Computed values

| formula | space group | case | functional | remark | result |
|---|---|---|---|---|---|
| Mo(NH2)I* → Mo(NH2)* + I* on the Mo/N-terminated β-Mo2N(001) surface | - | - | harmonic transition-state theory on RPBE//rev-vdW-DF2 | - | log10 of the backward rate constant in s⁻¹ (300 °C, per site at unit coverages) 12.3 |
| a-Si3N4 with 4.3 NH2/nm² and 4.3 NH/nm² | - | reaction [C2H3O2]* + Mo(MeCp)(CO)2(NO) → [C2H3O2]Mo(MeCp)(CO)(NO)* + CO (Mo(MeCp)(CO)2(NO) = dicarbonyl(methylcyclopentadienyl)(nitrosyl)molybdenum) at a full inhibitor layer of acetic acid (bound by AcOH + NH2* → C2H3O2* + NH3; 4.3 per nm²), less one molecule per cell,, 1.16 nm² surface unit cell | r²SCAN+rVV10 | one patch of a glass that a learned potential made; the slab has a lower form | Bader charge of the reacting O atom at the transition state -1.26 e; Bader charge of the reacting Mo atom at the transition state 1.58 e; Bader charge of the reacting C atom at the transition state 1.01 e |
| CH2NCH* ⟶ CH2NC* + H* at the Si-terminated (011) facet of IrSi (lattice constants b < a < c) | - | - | rev-vdW-DF2 | - | C-H distance in the transition state (breaking bond) 1.49 Å; magnitude of the transition state's imaginary frequency (rigid slab) 611 cm-1; net Bader charge on the adsorbate in the transition state -0.82 e; zero-point correction to the forward barrier -0.14 eV |
| reaction IrCp(CO)2(g) + 12 H2O(g) → Ir(s) + 7 CO2(g) + 29/2 H2(g) | - | - | ωB97M-V with measured sublimation enthalpies | this method missed its lab check | reaction enthalpy at 298 K 3.49 eV |
| ordered Hf0.5Zr0.5O2 | Pc, No. 7 | fluorine–vacancy defect pair (F(O)–V(O)), alloy with ordered site occupancies, energetically preferred defect structure taken separately for each charge | HSE06 hybrid DFT | not checked against measurements | relaxation volume (charge -3, Fermi level at the valence band top) 7.2 Å³; relaxation volume (charge -3, Fermi level at the conduction band bottom) 1.9 Å³; slope of the formation energy with tensile biaxial strain in the (001) plane (charge -3, Fermi level at the valence band top) -25 meV/%; slope of the formation energy with tensile strain under uniaxial stress along [100] (charge -3, Fermi level at the valence band top) 105 meV/% |
| aqueous cleavage of the Si-O bond of Si-OH at a corner of the cage Si4O6, whose other corners bear H (a cluster model of SiO2) by H3PO4 | - | microsolvated by 3 extra waters, 1 mol/L etchant, associative route | B3LYP-D4/C-PCM | this method missed its lab check | Gibbs energy rise at 25 °C (between the two points that set ωB97M-V's barrier) 31.7 kJ/mol |
| unpassivated silicon (100) in the p(2×2) tilted-dimer structure | - | C atom (bonded to 2 H, C and Ga; C-C 1.53 Å, C-Ga 2.00 Å; one of 2 alike) of intact adsorbed GaEt3, at a coverage of 0.85/nm² | PBEsol ΔSCF on r²SCAN+rVV10 geometries | its lab check passed, but had no case like this; at best metastable, as a reacted form is lower | core-level C 1s binding energy (from the vacuum level of the adsorbate-free surface, calibrated to one measured line) 288.17 eV |
| alpha-tellurium dioxide | P4_12_12, No. 92 | zinc in an interstitial position (Zn(i)), each chemical potential set to the energy per atom of the pure element | HSE06 hybrid DFT | a lower state may be missing; not checked against measurements | formation energy with Fermi level in mid gap 0.19 eV; most stable charge with Fermi level in mid gap 2 e; formation energy with Fermi level at valence band top (charge +2) -4.01 eV; formation energy with Fermi level at valence band top (charge 0) 1.12 eV |
| aqueous deprotonation reaction [Se(OH)3]⁺ → [SeO(OH)2] + H⁺ | - | - | ωB97M-V/C-PCM//B3LYP-D4 with no outer waters and a literature proton hydration energy | the same calculation in ωB97M-V/SMD missed its lab check | pKa at 25 °C -14.6 |
| a-SiO2 with 4.1 surface OH sites per nm² | - | band of the Hf-N stretch of N bonded to two C and Hf (mixed with the rock of CH3 bonded to N; the higher in wavenumber of 2 such; one mode per cell) at the reacting site before the step O-H* + O-Hf(C5H5)(NMe2)2* → (O)2Hf(C5H5)(NMe2)* + HNMe2 (earlier: HfCp(NMe2)3 binds at O-H and loses NMe2 as HNMe2), 1.5 nm² supercell | r²SCAN+rVV10 | not checked against measurements; one small patch, and a learned potential made the glass | infrared intensity (per cell, field normal to the surface) 2.1 km/mol |
| polar orthorhombic Hf0.5Zr0.5O2 (space group 29) with cation-site Ca at 6.25% and compensating O vacancies on 3.12% of the O sublattice | - | (001) layer strained biaxially by +2%, random alloy modelled by a single Hf15Zr15Ca2O62 SQS, no domain walls, long axis as 1 and polarization direction as 3, fluorite taken as the nonpolar reference | r2SCAN meta-GGA | not checked against measurements | elastic constant C11 218 GPa; elastic constant C22 338 GPa; elastic constant C33 341 GPa; elastic constant C23 104 GPa; elastic constant C13 67 GPa; elastic constant C12 63 GPa |
| diamond-cubic germanium | Fd-3m, No. 227 | nitrogen-vacancy complex (N(Ge)–V(Ge)), at the measured lattice, charge -3, atom: Ge with 5 Ge at 2.49 to 3.21 Å, 2.0 Å from the defect | r²SCAN ΔSCF | such values missed their lab check; one k-point can split like atoms by about 0.3 eV | core-level Ge 2p binding-energy shift (relative to the perfect crystal) -1.27 eV; initial-state part of the Ge 2p shift (relative to the perfect crystal) -1.26 eV; final-state (screening) part of the Ge 2p shift (relative to the perfect crystal) -0.01 eV |
| amorphous InGaZnO4 cooled from the melt at 3 K/ps | - | In atom (bonded to 5 O at 2.00 to 2.28 Å), sample 2, generated by quenching, no defect introduced | HSE06 on r²SCAN geometries | such values missed their lab check, which had only other elements; a learned potential made the glass | quadrupole coupling C_Q of ¹¹⁵In -352 MHz |
| interstitial H in a stack of orthorhombic Hf0.5Zr0.5O2 between TiN(111) electrodes with 5.6 more O per nm² | - | 2.2 Å from the electrode's outer plane at interface 2, 6.3×10¹³ per cm² | HSE06 hybrid DFT | one site in one model; run without spin; not checked against measurements | formation energy at the electrode's Fermi level (against H2 molecules) 0.36 eV |
| gas-phase reaction ZnBr2 + H2S → ZnBr(SH) + HBr | - | - | transition-state theory on ωB97M(2)//PBE0-D3(BJ) | not checked against measurements; the saddle lies below the separated products; the barrier from the reactants' complex may be much higher | log10 of the rate per molecule in s⁻¹ under 100 Pa of the co-reactant (200 °C) -1.9; log10 of the rate per molecule in s⁻¹ under 100 Pa of the co-reactant (300 °C) -0.9; log10 of the rate per molecule in s⁻¹ under 100 Pa of the co-reactant (400 °C) -0.2 |
| gaseous C4F10 | - | name: decafluorobutane | B2GP-PLYP-D3(BJ)//ωB97X-D3(BJ) | not checked against measurements | adiabatic electron affinity (the anion is much stretched) 0.04 eV; anion vertical detachment energy (the anion is much stretched) 3.07 eV |
| Sn-doped InGaZnO4 (R3m, 6.25% of Ga sites, 7.7×10²⁰ cm⁻³) | - | crystal with separate Ga and Zn layers, neutral dopants in a periodic supercell, undoped r2SCAN lattice parameters, without SOC | r2SCAN meta-GGA | not checked against measurements | shift of the valence band edge on doping (aligned at the host's cores) -0.018 eV; spectral weight kept by the valence band edge 97 %; share of the valence band edge on Sn 0.0 %; shift of the conduction band edge on doping (aligned at the host's cores) -0.114 eV; spectral weight kept by the conduction band edge 98 %; share of the conduction band edge on Sn 3.1 % |
| bare Ru(0001) | - | reaction RuO4 → RuO3* + O* at a full inhibitor layer of pivalic acid (bound by tBuCOOH → C5H9O2* + ½ H2; 3.8 per nm²), less one molecule per cell,, 1.57 nm² cell | r²SCAN+rVV10 | not checked against measurements; other bonds change too | reaction energy (from the separated reactants to the adsorbed products) -5.71 eV |
| a-HfO2 between two TiN(001) contacts (5.2 extra O/nm²) | - | O atom (bonded to 1 Al at 1.76 Å and 2 Hf at 2.03 to 2.08 Å; bonded to the added Al; 4.0 Å into the amorphous HfO2 from the electrode's outer plane) at Al on Hf's site (3.1 Å into the amorphous HfO2 from the electrode's outer plane) in a stack | LAK ΔSCF on r²SCAN geometries | atoms' shifts narrowly missed their lab check; one small model of the interface; the stack has a lower, rebuilt form; includes a wider rearrangement of the stack; the shift's zero is unsure by a few tenths of an eV | core-level O 1s binding-energy shift (relative to the mean line 3 to 5.5 Å from the metal in the amorphous HfO2 without the defect) -0.37 eV |
| amorphous In-Ga oxide (In:Ga = 1:1) | - | In atom (with a share of the trapped electrons; neighbours O at 2.10, 2.13, 2.28, 2.28 and 2.40 Å; nearest metal Ga at 2.76 Å; 1.99 Å from the defect) at an O vacancy (charge 0; the missing O was bonded to 3 In and 1 Ga; nearest metals Ga at 1.7 Å, In at 2.0 Å, In at 2.5 Å, In at 2.7 Å and In at 3.2 Å) | r2SCAN meta-GGA | such values missed their lab check, which had only other elements; a learned potential made the glass; it may ionize in a larger cell; the sign means little, as η is near 1 | quadrupole coupling C_Q of ¹¹⁵In -268 MHz; field-gradient asymmetry η 0.89 |
| polar orthorhombic HfO2 (space group 29) with cation-site Sr at 3.12% and compensating O vacancies on 1.56% of the O sublattice | - | (001)-oriented film at -1% biaxial strain, single Hf31SrO63 special quasirandom structure | DFT (PBEsol) | not checked against measurements | mean static permittivity (at fixed strain) 21.5; static permittivity normal to the film (at fixed strain) 22.4; mean optical permittivity 5.09; static permittivity along the long axis a (at fixed strain) 19.4; static permittivity along b (at fixed strain) 22.8; static permittivity along the polar axis c (at fixed strain) 22.4 |
| a single Al adatom on monolayer MoS2 under 1.5% of biaxial tension | - | - | HSE06+D3(BJ)//r²SCAN+rVV10 | the same calculation in r2SCAN+rVV10 missed its lab check on metal adatoms; the program warned about an electronic state; may depend on the cell and k-mesh | adsorption energy from the free atom (negative if bound) -1.961 eV |
| Ni2Al3(01-11) slab | P-3m1, No. 164 | outer planes as cut: Al/Ni/Al/Ni at depths of 0.0/0.4/0.9/1.4 Å, axes: 4.0 × 4.0 × 4.9 Å | RPBE//rev-vdW-DF2 | not checked against measurements | work function 4.23 eV |
| N-doped amorphous In-Zn-O (one N_O, In:Zn = 2:1) | - | O site originally coordinated by two Zn at 1.96 and 2.04 Å and two In at 2.13 and 2.20 Å | HSE06 hybrid DFT | a learned potential made the glass; not checked against measurements, and a related check on crystals missed; a single hole may be bound too weakly; one site in one model | transition level below conduction band (+1/0) 0.53 eV; transition level below conduction band (0/-1) 0.69 eV; transition level above valence band (+1/0) 1.45 eV; transition level above valence band (0/-1) 1.28 eV |
| reaction Co(Cp)* → Co(cyclo[CCHCHCHCH])* + H* on Si-terminated CoSi2(111) | - | - | r²SCAN+rVV10//rev-vdW-DF2 | this method puts whole depositions too far uphill | reaction energy (each species adsorbed separately) 0.41 eV |
| the reaction cyclo[CH(O)CH2CHCHCHCHCH2CH]* + O* → cyclo[C(O)CH2CHCHCHCHCH2CH]* + OH* on Cu(111) | - | - | RPBE//rev-vdW-DF2 | not checked against measurements | reaction energy (each species adsorbed separately) -0.88 eV |
| breakup of the free AsO(OH)2⁻ ion into separated AsO(OH) and OH⁻ fragments | - | - | ωB97M-V//ωB97X-D3(BJ) | not checked against measurements | dissociation energy at 0 K 3.15 eV |
| 4H-SiC(0001), with one H on each top Si atom, after replacing 6.1 H per nm² by F | - | removal of one surface atom as SiF4(g), surface unit cell of 0.98 nm² | rev-vdW-DF2//r²SCAN+rVV10 | not checked against measurements; an upper bound; on the hexagonally stacked one of this polytype's two terraces | removal energy (at the easiest site found, with any ligands taken from the surface) 8.97 eV |
| dissociation of adsorbed AlHI into AlI* and H* on Al-terminated Al3Ta(110) | - | - | rev-vdW-DF2 | this method puts whole depositions too far uphill; the surface itself rearranges | reaction energy (each species adsorbed separately) 0.54 eV |
| Ga-Zn-O in the amorphous phase (Ga:Zn at. ratio 1:2) | - | Zn atom (bonded to 4 O; 3.59 Å from the defect) at an O vacancy holding two H (charge +2; as one H on metal and a hydroxyl; the missing O was bonded to 1 Ga and 3 Zn; nearest metals Ga at 1.9 Å, Zn at 1.9 Å, Zn at 2.1 Å, Zn at 2.8 Å and Zn at 3.3 Å) | HSE06 on r²SCAN geometries | such values missed their lab check; a learned potential made the glass | quadrupole coupling C_Q of ⁶⁷Zn 28.2 MHz |
| Si dangling bond back-bonded to three C atoms near the SiO2/4H-SiC(1-100) interface | - | 0.3 Å into the 4H-SiC from interface 1, Fermi level at the VBM of 4H-SiC, against H2 molecules | HSE06 hybrid DFT | one site in one model; not checked against measurements | formation energy from the H-passivated site (charge +1) 0.02 eV; formation energy from the H-passivated site (charge 0) 1.59 eV; formation energy from the H-passivated site (charge -1) 4.54 eV |
| anatase polymorph of TiO2 with 1 O-site vacancy and substitution of 1 Ti by Pb per 12 formula units | - | lowest-energy configuration found, zero stress, space group P1 | r²SCAN+rVV10 | not checked against measurements; the anatase cell is partly reconstructed | share of O in the valence band edge 0.85; share of Pb in the valence band edge 0.08; share of Ti in the valence band edge 0.06; share of Ti in the conduction band edge 0.93; share of O in the conduction band edge 0.07 |